Simulation summary

Q: What does r2SCAN give for WRuIr$_2$ in I$\bar{4}$m2?
A: The E$_{form}$ is -0.19 eV/atom.

Q: What does PBEsol give for Hg$_4$SnSe$_5$ in I4/mmm?
A: The E$_{form}$ is -0.19 eV/atom.

Q: What does PBEsol give for magnesium silicon arsenide in Pna2$_1$?
A: The E$_{form}$ is -0.29 eV/atom.

Task: estimate the SCAN result for SrAlSn in P-6m2.
Answer: E$_{form}$ -0.48 eV/atom